Calculated properties

LDA gives silver copper gallium telluride (AgCu2GaTe4) (I-42m, No. 121) a DOS within ~0.2 eV of E_F of 0.609 states/eV per atom.
PBEsol predicts that Co3Ga intermetallic (Pm-3m, No. 221) (+2% biaxial strain in the (001) plane) has a DOS within ~0.2 eV of E_F of 1.582 states/eV per atom, a Fermi velocity averaged over the Fermi surface of 1.516 10⁵ m/s, a spin polarization ratio near the Fermi energy of -83.45 %, a maximum site-projected spin moment of 1.467 Bohr magnetons, a spin-orbit-induced magnetic anisotropy energy (positive for an easy axis) of -0.009 meV/atom and a MCA energy density (+ easy axis, − easy plane) of -0.130 MJ/m³.
PBEsol gives Ta4SnC2Se (P-6m2, No. 187) (+3% uniaxial strain along [1-100], other dimensions held) a DOS within ~0.2 eV of E_F of 0.395 states/eV per atom and a uniaxial stress (tension positive) of 7.896 GPa.
r²SCAN+D3(BJ) predicts that HfTaSnSe6 (Cm) (at 3 GPa) has a DOS within ~0.2 eV of E_F of 0.221 states/eV per atom.
r²SCAN gives ZrMo2Mn (F-43m) a DOS within ~0.2 eV of E_F of 0.811 states/eV per atom and a Fermi velocity averaged over the Fermi surface of 4.054 10⁵ m/s.
OFR2 gives Nb6FeSn2 intermetallic (P-62m, No. 189) a DOS within ~0.2 eV of E_F of 0.760 states/eV per atom.
PBEsol predicts that indium gallium arsenide (InGaAs2) (Pmm2, No. 25) has a DOS within ~0.2 eV of E_F of 0.363 states/eV per atom.
MS-PBEl predicts that HfHgGa2 (P4/mmm) has a DOS within ~0.2 eV of E_F of 0.341 states/eV per atom and a Fermi velocity averaged over the Fermi surface of 7.434 10⁵ m/s.
r²SCAN gives cobalt zinc tin silicide (Co2Zn2SnSi) (Amm2, No. 38) a DOS within ~0.2 eV of E_F of 0.589 states/eV per atom.
HSE03 gives Ta6PdPt intermetallic (Pm-3, No. 200) (+1.6% uniaxial strain along [111]) a DOS within ~0.2 eV of E_F of 0.834 states/eV per atom.
LDA gives NiSi (C2/m) (on the lattice of NiGe) a DOS within ~0.2 eV of E_F of 0.374 states/eV per atom.
SCAN+rVV10 gives Hf2ZrSe4Te2 (P-3m1) (+1% biaxial strain in the (0001) plane) a DOS within ~0.2 eV of E_F of 0.116 states/eV per atom, an E_strain of 1.523 meV/atom and a mean in-plane stress (negative in compression) of 0.979 GPa.
mBEEF predicts that CdZn3Se2Te2 (R3m, No. 160) has a DOS within ~0.2 eV of E_F of 0.280 states/eV per atom.
HSE06 gives Sb2B2P3As (P3m1) (on the lattice of Al2B2P3As) a DOS within ~0.2 eV of E_F of 0.275 states/eV per atom.
vdW-DF-C09 predicts that alpha-tantalum hemicarbide (P-3m1, No. 164) (+1.5% biaxial strain in the (11-20) plane) has a DOS within ~0.2 eV of E_F of 0.243 states/eV per atom.
LDA gives Cd4SSe2Te (P4/mmm, No. 123) a DOS within ~0.2 eV of E_F of 0.300 states/eV per atom.
MS1 predicts that Sc4AsSe4 (C2/m) has a DOS within ~0.2 eV of E_F of 0.273 states/eV per atom.
PBEsol+SOC gives HfAu4 (I4/mmm) (on the lattice of NbAu4) a DOS within ~0.2 eV of E_F of 0.545 states/eV per atom.
GW (G0W0 from PBEsol) predicts that Nb2AuAl intermetallic (I4/mmm, No. 139) has a DOS within ~0.2 eV of E_F of 0.623 states/eV per atom and a Fermi velocity averaged over the Fermi surface of 4.313 10⁵ m/s.
v2-sregTM predicts that Ir3PtAg (R3m) (at 2.5 GPa) has a DOS within ~0.2 eV of E_F of 1.103 states/eV per atom.
optB88-vdW predicts that Ba4Pt (Pm-3m) has a DOS within ~0.2 eV of E_F of 0.776 states/eV per atom.
r²SCAN predicts that zirconium tantalum selenide (ZrTaSe4) (P-3m1, No. 164) has a DOS within ~0.2 eV of E_F of 0.416 states/eV per atom.
PBEsol+SOC gives C40 tantalum disilicide a DOS within ~0.2 eV of E_F of 0.355 states/eV per atom.
PBEsol predicts that Ir3Pd intermetallic (Pmmn, No. 59) (on the lattice of Co3Pd) has a DOS within ~0.2 eV of E_F of 1.081 states/eV per atom, a Hill shear modulus of 260.9 GPa, a Hill-averaged Young's modulus of 709.5 GPa, a ν_H of 0.360, a longitudinal wave velocity of the polycrystalline aggregate of 6.973 km/s and a S-wave velocity of the polycrystalline material of 3.262 km/s.